First-principles data

## monoclinic HfO2 (P21/c), Zr on Hf's site next to a vacancy of O, on the O site with 3 Hf neighbours at a mean 2.08 Å, net spin 1 μB at charge +1 and 0 μB at charge 0, in a metastable form at charge 0
HSE results
remark: such values missed their lab check
structural relaxation energy of the q = +1 state from the atomic positions of the q = 0 state: 1.04 eV
electron–phonon coupling strength (Huang–Rhys factor) in charge state +1, from the geometry of charge state 0: 32
effective harmonic phonon energy of the q = +1 potential energy curve in the +1/0 configuration coordinate diagram: 26 meV
structural relaxation energy of the q = 0 state from the atomic positions of the q = +1 state: 0.97 eV
electron–phonon coupling strength (Huang–Rhys factor) in charge state 0, from the geometry of charge state +1: 31
effective harmonic phonon energy of the q = 0 potential energy curve in the +1/0 configuration coordinate diagram: 25 meV